First-principles data

When Na5MgSnSb (Pmmn) is calculated with derived from G₀W₀@r2SCAN (with r2SCAN's spin-orbit coupling added), the calculated absolute difference between the G0W0+SOC band gap and 0.8 eV is 0.00 eV.

When tetragonal zirconium oxysulfide (P4/nmm) is calculated with derived from G₀W₀@r2SCAN (with r2SCAN's spin-orbit coupling added), the calculated absolute difference between the G0W0+SOC band gap and 0.8 eV is 1.01 eV.